Computed values

At the r2SCAN level, Ni2GaGe3 (C2221) (remark: metallic, and in good metals electrons carry most of the heat) shows a Pugh ratio (K/G) of 1.79, a v_l of 5.36 km s⁻¹, a S-wave velocity V_S of 3.04 km s⁻¹, an average speed of sound of 3.38 km s⁻¹, a Debye characteristic temperature of 412 K and a glass limit of κ_lat of 1.1 W/(m·K).
According to r2SCAN, AuPdF5 (P-1) has an asymptotic Curie temperature of -574 K.
According to r2SCAN, Cu3PS4 (I-42m) has a principal EFG component V_zz at the P site of 0.172 ×10²¹ V/m², a quadrupole asymmetry parameter for phosphorus of 0.00, a principal EFG component V_zz at the S site of 17.9 ×10²¹ V/m², a quadrupole asymmetry parameter for sulfur of 0.05, a magnitude of the S quadrupole coupling constant of 30.0 MHz and a frequency of the uppermost S NQR line of 15.0 MHz.
At the r2SCAN level, V4SiAs2 (I4/mcm) shows a V 3d PDOS at E_F (states/eV/V atom) of 0.87, a Si 3p PDOS at E_F (states/eV/Si atom) of 0.10, an As 4s PDOS at E_F (states/eV/As atom) of 0.016 and an As 4p PDOS at E_F (states/eV/As atom) of 0.14.
At the r2SCAN level, Ba2SrPoO6 (R-3) shows an energy separation between the two highest valence bands of 0.08 eV.
According to r²SCAN+rVV10, GaZnCsAs2 (C2/m) has an electron effective mass m* of 0.29 m₀.
According to r²SCAN+rVV10, SnPbTlBr5 (C2/c) has a number of electrons in occupied 5s states per Sn atom of 1.9, a tin 5s band centre (filled states only, valence band top at zero) of -4.85 eV, a number of electrons in occupied 5p states per Sn atom of 1.5, a number of electrons in occupied 4p states per Br atom of 5.4 and a bromine 4p band centre (filled states only, valence band top at zero) of -2.03 eV.
According to r2SCAN, InZnON (Pca2_1) has a V/N of 13.7 Å³/atom.